| crystal | space group | system | theory | remark | result |
|---|---|---|---|---|---|
| NaGaCr2O8 | C2/m | biaxially strained by +3.6% in the (100) plane | r2SCAN | - | strain energy per atom 11.57 meV/atom; mean biaxial stress (tension positive) 3.817 GPa |
| Pt7Al3 | C2/m | - | EAM (force field) | - | Hill-averaged shear modulus G_H 59.37 GPa; Hill-averaged Young's modulus 164.2 GPa; Poisson's ratio (Voigt–Reuss–Hill average) 0.383; aggregate compressional wave velocity V_P 4.424 km s⁻¹; polycrystalline transverse sound velocity 1.927 km s⁻¹; θ_D^el 262.6 K |
| Ti3Pb | Pm-3m | - | WC | - | density of electronic states g(E) within roughly 0.2 eV on either side of the Fermi level 1.539 states/eV per atom; ⟨v_F⟩ 1.956 10⁵ m/s |
| Ti5Si | Cmmm | - | PBEsol | doubtful: it relaxed to a cell whose proportions differ from the given one's by over 8% | density of electronic states g(E) within roughly 0.2 eV on either side of the Fermi level 1.347 states/eV per atom; Hill-averaged shear modulus G_H 43.48 GPa; Hill-averaged Young's modulus 117.4 GPa; Poisson's ratio (Voigt–Reuss–Hill average) 0.351; aggregate compressional wave velocity V_P 6.308 km s⁻¹; polycrystalline transverse sound velocity 3.026 km s⁻¹ |